| compound | system | method | remark | result |
|---|---|---|---|---|
| reaction Ru(cymene)(chd)* → Ru(chd)* + cymene* on Ru(10-15) precovered with 0.6 cymene per nm² | 1.69 nm² cell, chd: 1,3-cyclohexadiene, cymene: p-cymene | rev-vdW-DF2 | this method missed its lab check on clean surfaces' barriers; the barrier may be far too high, as the path may not begin at the reactant's lowest pose; the search may have missed a lower arrangement of the layer | transition-state energy referenced to the vapour-phase reactant -4.34 eV |
| V_Ga near the interface of SiO₂ on polar Al₀.₂₅Ga₀.₇₅N surfaces | 5.8 Å into the Al₀.₂₅Ga₀.₇₅N from interface 1, the metal face, (0001), of Al₀.₂₅Ga₀.₇₅N against SiO₂, site bonded to 4 N | hybrid DFT (HSE06) | one site in one model; not converged with the cell's size; an unsure charge correction; this method missed its lab check | -2/-3 CTL referenced to the VBM of amorphous SiO₂ 3.18 eV; trap level (-2/-3) below EC of a-SiO₂ 4.29 eV |
| substitutional H at the Si site 3.3 Å below the Ni/Si-terminated NiSi(010) surface | axes b < a < c, H sits at the side of the vacancy, whose formation is included | BEEF-vdW on rescaled rev-vdW-DF2 geometries | the same calculation in rev-vdW-DF2 missed its lab check on pure metals | H-for-Si substitution energy vs. ½ H₂(g) and bulk Si 1.67 eV; segregation energy ΔE_seg referenced to a like site 5.0 Å beneath the surface (negative values favour this site) 0.07 eV |
| bare MgO(100) | ligand transfer O* + BF3 → O-BF2* + F*, which hands F to a top Mg atom (originally bonded to 5 O), 1.41 nm² cell | r2SCAN+rVV10 | - | equilibrium length of the newly formed F-Mg bond in the optimized product structure 2.02 Å; equilibrium length of the newly formed B-O bond in the optimized product structure 1.34 Å |
| gaseous AlF(NH2)2 | name: diamidofluoroaluminium | binary-encounter-Bethe (BEB) theory on G0W0 levels//ωB97X-D3(BJ) | not checked against measurements | total EI cross section (10 eV) 0.00302 Å²; total EI cross section (12 eV) 0.379 Å²; total EI cross section (15 eV) 1.09 Å²; total EI cross section (20 eV) 2.96 Å²; total EI cross section (30 eV) 5.80 Å²; total EI cross section (50 eV) 8.37 Å² |
| O/Ag(100) with 3.0 O atoms nm⁻² adsorbed on the originally clean surface | reaction 1/2 O2(g) → O(surface), in-plane supercell area: 1.33 nm2 | RPBE//r2SCAN+rVV10 | r2SCAN+rVV10 missed its lab check | avg. reaction energy, zero to current coverage -0.35 eV; mean differential reaction energy over the coverage step from 0.8 per nm² to this coverage -0.37 eV |
| amorphous ternary oxide containing gallium and zinc in a mole ratio of 1 to 1 | Ga atom (bonded to 4 O; 3.13 Å from the defect) at an O vacancy holding one H (charge +1; as H on metal; the missing O was bonded to 2 Ga and 1 Zn; nearest metals Ga at 1.8 Å, Zn at 2.0 Å, Ga at 3.1 Å, Ga at 3.5 Å and Zn at 3.6 Å) | DFT (r2SCAN) | such values missed their lab check; a learned potential made the glass; the sign means little, as η is near 1 | ⁷¹Ga quadrupole coupling constant (C_Q) -17.0 MHz; electric-field-gradient (EFG) asymmetry η 0.95 |
| 4.9 H atoms nm⁻² on initially bare Si₀.₅Ge₀.₅(100) with p(2×2) buckled dimers | removal of one surface atom as SiH(g), in-plane supercell area: 1.23 nm2 | HSE06//r2SCAN+rVV10 | not checked against measurements; an upper bound; one random arrangement of the alloy | E_removal (easiest site found, any ligands from the surface) 6.19 eV |
| reaction Rh(CH2CHCHCH2)(Cp)* → Rh(CH2CHCHCH2)* + (Cp)* on Rh(111) precovered with 10.2 O per nm² | periodic surface cell of 1.57 square nanometres | harmonic transition-state theory on r2SCAN+rVV10//rev-vdW-DF2 | the same calculation in rev-vdW-DF2 missed its lab check on clean surfaces' barriers; an adsorbate's ring lies on the surface, and has nearly left its metal; the saddle has no imaginary mode on a rigid slab; the slab's lower magnetic state isn't used; may be too fast, as any rise to the separated fragments isn't counted | base-10 logarithm of the forward reaction rate constant in s⁻¹ at 200 °C 10.2; base-10 logarithm of the forward reaction rate constant in s⁻¹ at 300 °C 10.7; base-10 logarithm of the forward reaction rate constant in s⁻¹ at 400 °C 11.1 |
| clean (111) surface of copper | one impact of a neutral 25 eV F atom, target at 0 K, bombarded at normal incidence, line of incidence 0.71 and 1.90 Å from two Cu atoms in the top surface plane, depth zero at the highest host atom, negative on the vacuum side | r2SCAN molecular dynamics | one trajectory, not a mean | potential energy change at 23.3 fs 4.14 eV; potential energy change at 29.8 fs 0.97 eV; potential energy change at 41.6 fs 3.32 eV; potential energy change at 53.7 fs 5.85 eV; potential energy change at 66.5 fs 7.78 eV; potential energy change at 80 fs 9.09 eV |
| amorphous SiO₂ with a surface OH density of 4.1 nm⁻² | reaction O-SiMe2Cl* + H2O → O-SiMe2(OH)* + HCl (co-reactant's ligand exchange; following O-H* + SiMe2Cl2 → O-SiMe2Cl* + HCl; the grafted Si is bonded to one O of the surface), computational cell spanning 1.45 nm^2 | transition-state theory on HSE06-D3(BJ)//r2SCAN+rVV10 with a CCSD(T) cluster correction | r2SCAN+rVV10 missed its lab check on barriers; one patch of a glass that a learned potential made | log10 surface reaction rate constant (s⁻¹, from the adsorbed state, 300 °C) 0.5; log10 surface reaction rate constant (s⁻¹, from the adsorbed state, 400 °C) 1.8 |
| an extra Ag atom in organosilicate glass (SiCOH) with one methyl group to three Si | charge 0, mean over cells' lowest sites | DFT (r2SCAN) | the glass is a bond-switching model | q_Bader(Ag) 0.08 e; total magnetic moment 1 μB |